Simulation summary

When monoclinic Li10Zr6S17 [C2/m] is calculated with hybrid DFT (HSE06), the calculated minimum direct energy gap is 1.94 eV.
We ran r2SCAN, of the electrons alone, at long wavelengths on cubic PbHfF6 [Fm-3m] and found that its refractive index n is 1.454 and its birefringence Δn is 0.000.
We ran r2SCAN+rVV10 on orthorhombic Tl3TaO4 [Imm2] and found that its ΔE_f is -1.8 eV per atom.
When K3SbTe3 [P213] is calculated with r2SCAN+rVV10, the density ρ is 3.78 g/cm^3, the energy above the convex hull of competing phases is -56 meV/atom and the cohesive energy (E_coh) is 2.80 eV per atom.
We ran DFT (r2SCAN) on triclinic Cs5Lu3Sn8O23 [P-1] and found that its ΔE_f is -2.2 eV per atom.
We ran isotropic Eliashberg theory in PBEsol on C14 Laves phase ThTc2 and found that its isotropic Migdal–Eliashberg critical temperature is 2.4 K. When it is measured, the superconducting temperature is 5.3 K (C-14).
When trigonal TlAgCdSe2 [P3m1] is calculated with r2SCAN, of the electrons alone, at long wavelengths, the birefringence Δn is 0.015 and the refractive index n is 3.062.
We ran DFT (r2SCAN) on Sb2(AsO4)(PO4) [P-1] and found that its average volume per atom is 15 A^3/atom.
We ran r2SCAN+rVV10 on Ba2GeSi [Amm2] and found that its current spin polarization P (majority minus minority) is 0.0 %, its √⟨v_F²⟩ is 3.74 10⁵ m/s, its lowest intraband plasma frequency over all polarization directions is 1.03 eV, its resistivity–MFP product is 74.2 10⁻¹⁶ Ω m², its best-axis resistivity scaling figure of merit ρ_0 × λ is 42.5 10⁻¹⁶ Ω m² and its ρ_0λ along the worst transport axis is 159.8 10⁻¹⁶ Ω m².
We ran r2SCAN+rVV10 on trigonal BaHfCl6 [P-31c] (remark: with a line 88% as strong at 181 cm⁻¹) and found that its Raman shift of the strongest line from 120 to 400 cm⁻¹ is 338 cm-1.
We ran r2SCAN+rVV10 on monoclinic Cs2GeTe3 [C2/m] and found that its density ρ is 4.54 g/cm^3, its energy above the convex hull of competing phases is 14 meV/atom and its cohesive energy (E_coh) is 2.99 eV per atom.
When orthorhombic ZrPtSn [Pnma] is calculated with DFT (r2SCAN), the average volume per atom is 20 A^3/atom.